| Compound | System | Functional | Remark | Thermochemical threshold energy at 0 K [eV] |
|---|---|---|---|---|
| gas-phase dissociative ionization e⁻ + HfCp2(NH2)2 → HfCp(NH2)2 + Cp⁺ + 2 e⁻ | - | ωB97M-V//ωB97X-D3(BJ) | not checked against measurements | 12.35 |
| gas-phase dissociative electron attachment e⁻ + MoCl4(OMe) → MoCl3(OMe)⁻ + Cl | - | r²SCAN-D4//ωB97X-D3(BJ) | not checked against measurements | 0.45 |
| the gas-phase ion-pair formation e⁻ + SbCl2Br → SbCl2⁺ + Br⁻ + e⁻ | - | ωB97M-V//ωB97X-D3(BJ) | not checked against measurements | 7.79 |
| the gas-phase dissociative ionization e⁻ + RuOF3 → RuOF2⁺ + F + 2 e⁻ | - | PBE0-D3(BJ)//ωB97X-D3(BJ) | not checked against measurements; a ground state's spin is unsure | 13.57 |
| the gas-phase dissociative ionization e⁻ + Ir(CO)(CNMe) → Ir(CNMe)⁺ + CO + 2 e⁻ | CNMe: methyl isocyanide | ωB97M-V//ωB97X-D3(BJ) | not checked against measurements | 9.37 |
| gas-phase dissociative electron attachment e⁻ + ZnMeF → ZnF + CH3⁻ | - | ωB97M-V//ωB97X-D3(BJ) | not checked against measurements | 3.23 |
| gas-phase electron-impact dissociative ionization WOI + e⁻ → I⁺ + WO + 2e⁻ | - | r²SCAN-D4//ωB97X-D3(BJ) | not checked against measurements; includes a large, rough spin-orbit shift; a ground state's spin is unsure | 13.95 |
| gas-phase dissociative electron attachment e⁻ + GeCl2(SMe2) → GeCl(SMe2)⁻ (as loosely held pieces) + Cl | - | r²SCAN-D4//ωB97X-D3(BJ) | not checked against measurements | 3.28 |
| gas-phase ion-pair formation e⁻ + SiH3(OiPr) → SiH2(OiPr)⁺ + H⁻ + e⁻ | - | B2GP-PLYP-D3(BJ)//ωB97X-D3(BJ) | not checked against measurements | 10.03 |
| gas-phase dissociative ionization e⁻ + GeH3Et → GeH3⁺ + C2H5 + 2 e⁻ | - | PBE0-D3(BJ)//ωB97X-D3(BJ) | not checked against measurements | 11.07 |
| Cl⁻ + AsOCl2⁺ ion-pair channel of gas-phase AsOCl3 under electron impact | - | B2GP-PLYP-D3(BJ)//ωB97X-D3(BJ) | not checked against measurements | 8.80 |
| gas-phase dissociative electron attachment e⁻ + SeMe(vinyl) → Se(vinyl) + CH3⁻ | - | r²SCAN-D4//ωB97X-D3(BJ) | not checked against measurements | 2.52 |
| gas-phase dissociative ionization e⁻ + GaMe2(SMe) → GaMe(SMe)⁺ + CH3 + 2 e⁻ | - | r²SCAN-D4//ωB97X-D3(BJ) | not checked against measurements | 9.40 |
| PBr2⁺ + Cl + 2e⁻ channel in electron ionization of gaseous PClBr2 | - | ωB97M-V//ωB97X-D3(BJ) | not checked against measurements | 11.63 |
| the gas-phase dissociative electron attachment e⁻ + ReH4 → ReH3⁻ + H | - | CCSD(T)//ωB97X-D3(BJ) | not checked against measurements | 1.37 |
| the gas-phase dissociative electron attachment e⁻ + AlH(SMe) → AlH⁻ + SMe | - | ωB97M-V//ωB97X-D3(BJ) | not checked against measurements | 2.18 |
| the gas-phase dissociative electron attachment e⁻ + CoCl2(NH3) → CoCl(NH3)⁻ + Cl | - | CCSD(T)//ωB97X-D3(BJ) | not checked against measurements; a ground state's spin is unsure | 3.21 |
| the gas-phase dissociative ionization e⁻ + SiF2BrI → SiF2I⁺ + Br + 2 e⁻ | - | ωB97M-V//ωB97X-D3(BJ) | not checked against measurements | 12.06 |
| gas-phase electron-impact dissociative ionization MoHCl3 + e⁻ → H⁺ + MoCl3 + 2e⁻ | - | r²SCAN-D4//ωB97X-D3(BJ) | not checked against measurements | 16.11 |
| the gas-phase dissociative electron attachment e⁻ + Ir(allyl)(CO)3 → Ir(CO)3⁻ + allyl | - | PBE0-D3(BJ)//ωB97X-D3(BJ) | not checked against measurements | 0.20 |
| gas-phase dissociative electron attachment e⁻ + Hf(OMe)4(AsH3) → Hf(OMe)3(AsH3) + OCH3⁻ | - | ωB97M-V//ωB97X-D3(BJ) | not checked against measurements | 3.62 |
| the gas-phase dissociative ionization e⁻ + NbH3 → NbH2⁺ (rearranged) + H + 2 e⁻ | - | B2GP-PLYP-D3(BJ)//ωB97X-D3(BJ) | not checked against measurements; a structure keeps a stray imaginary mode | 9.69 |
| the gas-phase ion-pair formation e⁻ + Sb(SiMe3) → Sb⁻ + SiMe3⁺ + e⁻ | - | ωB97M-V//ωB97X-D3(BJ) | not checked against measurements | 7.37 |
| gas-phase dissociative electron attachment e⁻ + GaMe(OH)2 → GaMe(OH)⁻ + OH | - | PBE0-D3(BJ)//ωB97X-D3(BJ) | not checked against measurements | 3.07 |
| gas-phase dissociative ionization e⁻ + Mo(cod)(CO) → Mo(cod) + CO⁺ + 2 e⁻ | cod: 1,5-cyclooctadiene | PBE0-D3(BJ)//ωB97X-D3(BJ) | not checked against measurements | 15.58 |
| the gas-phase ion-pair formation e⁻ + CrO2Cl(NH2) → CrOCl(NH2)⁺ + O⁻ + e⁻ | - | PBE0-D3(BJ)//ωB97X-D3(BJ) | not checked against measurements; the double hybrid and the other functionals disagree | 11.84 |
| gas-phase ion-pair formation e⁻ + Co(C2Me2)(CO)(NO) → Co(CO)(NO)⁻ + MeC≡CMe⁺ + e⁻ | C2Me2: 2-butyne | ωB97M-V//ωB97X-D3(BJ) | not checked against measurements; spin-contaminated | 9.25 |
| gas-phase dissociative ionization e⁻ + BHMeCl → BMeCl⁺ + H + 2 e⁻ | - | PBE0-D3(BJ)//ωB97X-D3(BJ) | not checked against measurements | 11.00 |
| gas-phase dissociative electron attachment e⁻ + GaMe2(OH) → GaMe(OH)⁻ + CH3 | - | r²SCAN-D4//ωB97X-D3(BJ) | not checked against measurements | 1.67 |
| EI fragmentation pathway BiCl + e⁻ → Bi⁺ + Cl + 2e⁻ (gas phase) | - | PBE0-D3(BJ)//ωB97X-D3(BJ) | not checked against measurements; an atom's spin-orbit lowering may be too small | 10.50 |
| gas-phase dissociative electron attachment e⁻ + MoPhCl5 → MoPhCl4⁻ + Cl | - | B2GP-PLYP-D3(BJ)//ωB97X-D3(BJ) | not checked against measurements | -2.14 |
| reaction Nb(SH)2(g) + e⁻ → Nb(SH)⁺(g) + SH(g) + 2e⁻ | - | r²SCAN-D4//ωB97X-D3(BJ) | not checked against measurements | 10.76 |